According to HSE06, tetragonal Ga4NP2Sb in P-4m2, No. 115 has a theoretical band gap Eg of 0.40 eV.

According to LDA, LaGe2NbO8 in I-4m2 has a cell volume per atom of 12.6 A^3/atom.